We ran RPBE at r²SCAN's lattice on C on Si's site in β-Si3N4 in P63/m (charge +1, Cs symmetry, local vibrational mode: the highest of 2, mainly a stretch of N-C) and found that its harmonic wavenumber is 1262 cm-1.

When a gain peak (mostly the bend of OH bonded to Si) in the infrared difference spectrum (after less before, reacting groups only, field normal to the surface, 20 cm-1 line width) of the step O-H* + SiMe3Cl → O-SiMe3* + HCl on amorphous SiO₂ with a surface OH density of 4.1 nm⁻² (1.5 nm² cell) is calculated with r²SCAN+rVV10 (remark: such values missed their lab check in r2SCAN+rVV10; one small patch, and a learned potential made the glass; the product may have lower forms), the harmonic wavenumber is 1161 cm-1.

We ran HSE06 at r²SCAN's lattice on a substitutional Sn atom next to an interstitial N atom in diamond cubic Si in Fd3̄m (charge -1, Cs symmetry, local vibrational mode: the highest of 3) and found that its harmonic wavenumber (64-site cell, one k-point) is 930 cm-1.

We ran r²SCAN+rVV10 on the band of the umbrella of CH3 bonded to Si (3 modes per cell) at the reacting site after the step O-H* + SiMe3Cl → O-SiMe3* + HCl on hydroxylated α-Al2O3(0001), with 15.3 bridging OH per nm² (1.4 nm² cell) (remark: such values missed their lab check in r2SCAN+rVV10; the product may have lower forms) and found that its harmonic wavenumber (intensity-weighted mean) is 1246 cm-1 and its harmonic wavenumber with D in place of H is 991 cm-1.

We ran DFT-PBEsol on the band of the antisymmetric Hf-O stretch of O bonded to three Hf (mixed with the antisymmetric Hf-O stretch of O bonded to two Hf; skeletal bend at Hf bonded to seven O; one mode per cell) at the reacting site before the step (O)2HfCl2* + H2O → (O)2HfCl(OH)* + HCl (earlier: HfCl4 binds at O-H and loses Cl as HCl, then the grafted group loses Cl as HCl to another O-H) on hydroxylated monoclinic HfO2(-111), with 2.3 terminal OH and 2.3 bridging OH per nm² (1.3 nm² cell) (remark: such values missed their lab check in r2SCAN+rVV10; less sure, as it couples to atoms that were held) and found that its harmonic wavenumber is 608 cm-1.

When C on Si's site next to interstitial O in 4H-SiC in P63mc (4H polytype, charge 0, C1 symmetry, local vibrational mode: the highest of 6, an asymmetric C-O-Si stretch) is calculated with PBEsol at r²SCAN's lattice, the harmonic wavenumber is 1213 cm-1.